Cu at the Ge position in tungsten digermanide (WGe2) (I4/mmm) (1-in-18 replacement) was studied in DFT (r2SCAN), where its DOS within ~0.4 eV of EF equals 0.298 states/eV per atom.